Calculated properties

Within LAK on r2SCAN geometries, a Ga atom (bonded to 4 O at 1.82 to 1.89 Å) in reduced-density amorphous InGaZnO4 (ρ = 4.75 g cm⁻³) (quenched, defect-free, sample ID 2) (remark: such values missed their lab check; a learned potential made the glass) is found to have a ⁷¹Ga QCC (C_Q) of 16.2 MHz.

Within HSE06 on r2SCAN geometries, a Ga atom (bonded to 4 O; 2.83 Å from the defect) at interstitial H (charge -1; as H on metal; nearest metals Ga at 1.7 Å, Ga at 1.7 Å, Ga at 2.8 Å, Ga at 3.1 Å and Zn at 3.3 Å) in amorphous In-Ga-Zn oxide (In:Ga:Zn = 2:1:1) (remark: such values missed their lab check; a learned potential made the glass; usually not the lowest form at this charge) is found to have a ⁷¹Ga QCC (C_Q) of 17.8 MHz.

Within DFT (r2SCAN), a Ga atom (bonded to 4 O; 3.90 Å from the defect) at an O vacancy (charge +2; the missing O was bonded to 2 Ga and 1 Zn; nearest metals Zn at 2.2 Å, Ga at 2.3 Å, Ga at 2.3 Å, Ga at 3.0 Å and Ga at 3.2 Å) in amorphous phase of In-Ga-Zn-O with 1:2:1 cation stoichiometry (remark: such values missed their lab check; a learned potential made the glass) is found to have a ⁷¹Ga QCC (C_Q) of 20.0 MHz and an EFG asymmetry parameter η of 0.76.

Within LAK on r2SCAN geometries, a Ga atom (bonded to 4 O; 2.92 Å from the defect) at interstitial H (charge -1; as H on metal; nearest metals Ga at 1.5 Å, Ga at 2.9 Å, Ga at 2.9 Å, Ga at 3.0 Å and Ga at 3.3 Å) in Ga2O3 with an amorphous structure (remark: such values missed their lab check; a learned potential made the glass; usually not the lowest form at this charge) is found to have a ⁷¹Ga QCC (C_Q) of -21.8 MHz.